First-principles data

crystal, case, functional, remark, minimum energy thermochemically required for the reaction at 0 K [eV]
"gas-phase dissociative ionization e⁻ + Mo(C4H6)(CO) → Mo(CO) + 1,3-C4H6⁺ + 2 e⁻", ligand: butadiene, CCSD(T)//ωB97X-D3(BJ), not checked against measurements; some of this molecule's thresholds have a large triples correction, 12.07
electron-induced heterolysis Mg(NCO)₂ → Mg(NCO)⁺ + NCO⁻ in the gas phase, -, ωB97M-V//ωB97X-D3(BJ), not checked against measurements, 8.98
gas-phase dissociative ionization e⁻ + InCl3(PMe3) → InCl3⁺ + PMe3 + 2 e⁻, -, B2GP-PLYP-D3(BJ)//ωB97X-D3(BJ), not checked against measurements, 12.62
gas-phase dissociative ionization e⁻ + Ge(allyl)Cl3 → GeCl3 + allyl⁺ + 2 e⁻, -, r2SCAN-D4//ωB97X-D3(BJ), not checked against measurements, 10.63
gas-phase dissociative ionization e⁻ + BH2(NHMe) → BH(NHMe)⁺ + H + 2 e⁻, -, B2GP-PLYP-D3(BJ)//ωB97X-D3(BJ), not checked against measurements, 11.03
gas-phase dissociative electron attachment e⁻ + MoMeCl2 → MoMeCl + Cl⁻, -, PBE0-D3(BJ)//ωB97X-D3(BJ), not checked against measurements, 0.54
gas-phase dissociative electron attachment e⁻ + tBuSH → CH3C(CH2)(CH3)SH + H⁻, parent molecule: tert-butanethiol, PBE0-D3(BJ)//ωB97X-D3(BJ), not checked against measurements, 3.52
gas-phase dissociative electron attachment e⁻ + BaMe2 → BaMe⁻ + CH3, -, CCSD(T)//ωB97X-D3(BJ), not checked against measurements, 1.13
the gas-phase dissociative ionization e⁻ + SbHCl → SbH + Cl⁺ + 2 e⁻, -, PBE0-D3(BJ)//ωB97X-D3(BJ), not checked against measurements, 16.14
the gas-phase ion-pair formation e⁻ + AlH2(NCO) → AlH(NCO)⁺ + H⁻ + e⁻, -, PBE0-D3(BJ)//ωB97X-D3(BJ), not checked against measurements, 10.20
dissociative electron attachment to gas-phase ZrOI₂ yielding ZrI₂⁻ + O, -, B2GP-PLYP-D3(BJ)//ωB97X-D3(BJ), not checked against measurements; a ground state's spin is unsure, 6.16
gas-phase dissociative electron attachment e⁻ + ZrCl3(NEt2) → ZrCl3⁻ + NEt2, -, PBE0-D3(BJ)//ωB97X-D3(BJ), not checked against measurements; a ground state's spin is unsure, 2.49